DFT-r2SCAN run on TaNbWMo [F-43m], neutral vacant Ta site, calculated in a cell of 32 atoms finished: mean outward shift of the defect site's first shell of neighbours = -0.060 Å, largest shift of a host atom = 0.063 Å
DFT-r2SCAN run on Ti5Pt4Pd [P4/mmm], (110) surface plane, 7.9 Å thin film finished: surface energy = 2.13 J/m2
DFT-PBEsol run on Hf2TiO6 [P42/mnm], (001) surface, 14.0 Å film finished: electron affinity = 2.14 eV
MACE-MPA-0 (machine-learned potential) run on PtSe2 [Pa-3] finished: longitudinal speed of sound in a polycrystal = 3.714 km/s, transverse speed of sound in a polycrystal = 1.801 km/s, elastic Debye temperature = 222.0 K
SevenNet-0+D3(BJ) (machine-learned potential) run on KSnFI2 [P21/m], two-dimensional (2D) nanosheet, 1-layer finished: formation energy = -1.62 eV/atom
DD-r2SCANH run on TiGeO4 [Pmmm], O-site Cl (next to 1 Ge and 2 Ti), substitution level 1/24 finished: calculated gap between filled and empty levels = 2.007 eV, net spin moment of the cell = 1 μB, largest spin moment on one atom = 0.627 μB
DFT-PBEsol run on YSc2Al [P4/mmm], neutral vacant Al site, calculated in a cell of 32 atoms finished: density of states within about 0.4 eV of the Fermi level = 1.338 states/eV per atom
DFT-r2SCAN run on Ba2SrIn2As4 [P-1], neutral vacant Sr site, calculated in a cell of 36 atoms finished: mean outward shift of the defect site's first shell of neighbours = -0.284 Å, largest shift of a host atom = 1.382 Å
DFT-HSE06 run on MgAs3P [Pc] finished: mean distance from P to its 2 nearest neighbours = 2.306 Å, mean distance from As to its 2 nearest neighbours = 2.369 Å
DFT-PBEsol run on IrCu3 [P63/mmc] (remark: without LO-TO splitting) finished: highest zone-center phonon frequency = 259 cm-1
DFT-HSE06 run on HfIrSn [F-43m] finished: calculated band gap = 0.00 eV
DFT-HSE06 run on FeCo3Pd2 [P-3m1], (10-10) surface, 9.0 Å film finished: calculated band gap = 0.00 eV
GAM run on Hf3PtCu2Zn3 [P-62m], (10-10) surface plane, 5.9 Å thin film finished: calculated band gap = 0.00 eV
rev-vdW-DF2 run on SbAsSSe2 [Cm] finished: onset of strong absorption (10 per μm) = 1.108 eV, reflectance at 589 nm = 59.51 %, refractive index at 589 nm = 5.562, extinction coefficient at 589 nm = 3.449, refractive index at 193 nm = 0.927, extinction coefficient at 193 nm = 1.454
DFT-HSE06 run on Sc3UCo6Ge2 [P3m1] finished: calculated band gap = 0.00 eV
r2SCAN+D3(BJ) run on Pt3TeSe5 [R3] finished: formation energy = -0.43 eV/atom